DFT results

When TiTe2 (P-3m1) is measured, the formation enthalpy is -50.9 kcal/mol. LDA predicts that hexagonal titanium ditelluride (P6_3mc) has a formation energy of -0.72 eV per atom.
r²SCAN gives monoclinic Cd2Co6InSc3 (C2/m) a formation energy of 0.00 eV per atom.
r²SCAN+rVV10 predicts that hexagonal SeSnTeZn (P6_3mc) has a formation energy of -0.40 eV per atom.
PET-MAD-S 1.6 (machine-learned potential) gives trigonal CaLi2Sb2Sr (P-3m1) a formation energy of -1.12 eV per atom.